Computed values

PBE gives ScPt in Pm-3m (using the ScRu cell parameters) a density of states within about 0.2 eV of the Fermi energy of 0.594 states/eV per atom and a Fermi-surface average of vF of 7.518 10⁵ m/s.